First-principles data

| Formula | Space group | Theory | Number of 2p electrons per oxygen atom in filled states | Oxygen 2p band centre (filled states only, valence band top at zero) [eV] |
|---|---|---|---|---|
| KGaH$_{3}$BP$_{2}$O$_{10}$ | C2/c, No. 15 | r²SCAN | 5.0 | -2.94 |